Computed values

CuBr₃ [R3̄m], keeping the AgBr₃ lattice | HSE06 (remark: without LO-TO splitting) | highest optical phonon frequency at Γ 164 cm-1
IrPt₂Al₂ [P3̄m1] | PBEsol | density of states within about 0.2 eV of the Fermi energy 0.241 states/eV per atom | G_VRH 84.85 GPa | polycrystalline Young's modulus (Hill) 223.4 GPa | C11 327.8 GPa | C12 153.9 GPa | C13 136.2 GPa
Ta2WRu [Fm-3m] | SevenNet-l3i5 (machine-learned potential) | atomic volume 16.6 Å³/atom
MgZnCuInS4 [I-4] | LDA (remark: doubtful) | mean high-frequency relative permittivity 7.060 | n_∞ (orientational average) 2.657
Na₂BaSnBr₆ [R3] | MACE-MPA-0 (machine-learned potential) (remark: without LO-TO splitting) | highest optical phonon frequency at Γ 146 cm-1
Na₂AgCl₃ [Immm] | HSE06 | atomic volume 22.4 Å³/atom
HfCuSn [P6₃mc], ε_[11̄00] = +1%, uniaxial | HSE06 | atomic volume 18.5 Å³/atom
NbWSiC₃ [P3m1] | WC | density of states within about 0.2 eV of the Fermi energy 0.439 states/eV per atom